First-principles data

formula & space group & system & method & remark & result \\
\hline
Sc6Sn2C & No. 225 & - & HSE06 hybrid DFT & - & bulk modulus B 82 GPa \\
Cu3Ag & No. 139 & - & HSEsol & - & computed band gap Eg 0.00 eV \\
CaMnF6 & No. 148 & (0001) plane strained biaxially by +1.5% & HISS & - & lowest optical phonon frequency at Γ (imaginary shown as negative) 34.18 1/cm \\
Ti2HfSb & No. 123 & at the lattice parameters of Ti2NbSb & HSE06 hybrid DFT & - & density of electronic states g(E) within roughly 0.2 eV on either side of the Fermi level 0.692 states/eV per atom; mean Fermi velocity ⟨vF⟩ 3.476 10⁵ m/s \\
Ag2CdSnS2Se2 & No. 42 & - & DFT (PBEsol) & - & formation energy from the elements -0.32 eV per atom \\
In5P4Sb & No. 82 & - & mBJ & - & computed band gap Eg 1.18 eV \\
Hf4GeSi & No. 97 & - & DFT (PBEsol) & - & lowest optical phonon frequency at Γ (imaginary shown as negative) 101.0 1/cm; phonon-induced electrical resistivity parallel to the basal plane at 300 K 34.44 micro-ohm cm; phonon-limited electrical resistivity ρc at 300 K 13.39 micro-ohm cm; λep 0.265; electron mean free path at 300 K 9.005 nm \\
In3GaAl2P6 & No. 115 & - & GW (G₀W₀@PBEsol) & - & computed min. direct gap 2.100 eV \\
In3GaSe3S & No. 8 & under an applied pressure of 6 GPa & PET-MAD-S 1.6+D3(BJ) (machine-learned potential) & without LO-TO splitting & highest Γ-point phonon frequency 321 1/cm \\
Mg2ScNbO6 & No. 225 & - & DD-r²SCANH & - & computed min. direct gap 3.197 eV \\
thortveitite (Sc2Si2O7) & C2/m & - & mTASK & - & computed band gap Eg 6.20 eV \\
InAlPAs & No. 8 & - & DFT (PBEsol) & - & mean atomic volume 24.0 Å³/atom \\